DFT results

When AlScY₂N₄ in Pmm2 is calculated with revTPSS (remark: doubtful: it includes the strain energy of another functional's geometry), the ΔE_f is -1.55 eV per atom.
We ran rSCAN on Hg₃S₂Se in P6₃mc (remark: doubtful: it includes the strain energy of another functional's geometry) and found that its ΔE_f is -0.21 eV per atom.
We ran PBEsol on HfAu₂Se₃ in C2/m and found that its ΔE_f is -0.57 eV per atom.
When Hg4SeS3 in Cmmm is calculated with r²SCAN (remark: doubtful), the ΔE_f is -0.05 eV per atom.
When Al₅GaInSb₇ in R3m is calculated with PET-OMAD-S (machine-learned potential), the ΔE_f is -0.11 eV per atom.
We ran PBEsol on InTeO₃H in P1̄ and found that its ΔE_f is -0.91 eV per atom.
We ran vdW-DF-cx on Rh7Au2 in P-31m (remark: doubtful: it includes the strain energy of another functional's geometry) and found that its ΔE_f is 0.16 eV per atom.
We ran TM on Cu2ZnGeSe4 in Aem2 (remark: doubtful: it includes the strain energy of another functional's geometry) and found that its ΔE_f is -0.26 eV per atom.
When Ag2HgSbTe4 in I-42m is calculated with MACE-MPA-0 (machine-learned potential), the ΔE_f is -0.09 eV per atom.
When PdK₂Br₆ in R3̄ is calculated with rev-vdW-DF2, the ΔE_f is -1.22 eV per atom.
We ran optPBE-vdW on Ag₄BaSe₃ in Cmcm (remark: doubtful: it includes the strain energy of another functional's geometry) and found that its ΔE_f is -0.59 eV per atom.
When PdVSi in Pnma is calculated with MACE-MPA-0 (machine-learned potential), the ΔE_f is -0.54 eV per atom.